Calculated properties

step in which adsorbed N(CH₃)₃ and adsorbed O react to give adsorbed CH₃N(CH₂)CH₃ and adsorbed OH on Ru(0001) | rev-vdW-DF2 (remark: this method missed its lab check) | activation barrier from the separately adsorbed reactants: 1.54 eV
the reaction MoOCl3* + Si(CH3)3* → MoOCl2* + SiCl(CH3)3* on Mo(110) | rev-vdW-DF2 (remark: this method missed its lab check; only an estimate, as no saddle converged) | activation barrier from the separately adsorbed reactants: 1.87 eV